Calculated properties

Q: What does AM05 give for Ni2Cu (space group P-3m1, trigonal) (under biaxial strain of +1.5% in the (0001) plane)?
A: The net magnetization is 0.3 μ_B/atom.

Task: estimate the PET-OMat-S (machine-learned potential) result for SrCaNI (space group P-3m1).
Answer: Debye temperature (elastic) 282.8 K

Task: estimate the N12 result for Cs2K2ZnBi2 (space group R-3m, rhombohedral).
Answer: incompressibility 9 GPa

Task: estimate the DFT-r2SCAN result for ordered Sn0.2Ge0.8Se0.6Te0.4 (space group I4mm, tetragonal) (under biaxial strain of -2% in the (110) plane).
Answer: strain component in the direction normal to (110) 0.102 %

Q: What does rev-vdW-DF2 give for MnSe (space group P-3m1, trigonal) (remark: not the ground state)?
A: The elastic modulus C12 is 41.23 GPa, the elastic modulus C13 is 14.06 GPa, the elastic modulus C33 is 40.82 GPa, the elastic modulus C44 is 4.03 GPa, the largest single-site spin moment (m_max) is 2.321 μB and the polycrystalline Poisson's ratio ν (Hill average) is 0.367.

Q: What does PET-OMat-S (machine-learned potential) give for LuWN3 (space group R3c, rhombohedral)?
A: The volume per atom is 12 Å³/atom.

Task: estimate the DFT-PBEsol result for Pt4Co4Al (space group I4/mmm, tetragonal).
Answer: DOS near EF (about ±0.2 eV) 0.996 states/eV per atom, spin polarization P close to the Fermi level -55.02 %, largest single-site spin moment (m_max) 1.700 μB, spin-orbit-induced magnetic anisotropy energy (positive for an easy axis) 0.328 meV atom⁻¹, MCA energy density (+ easy axis, − easy plane) 4.072 MJ/m³ and local orbital moment on the most magnetic species 0.060 μB

Task: estimate the RPA@r2SCAN result for Ni2CuSn (space group Pmmn, orthorhombic).
Answer: relative energy vs. the Fm-3m polymorph -14.85 meV atom⁻¹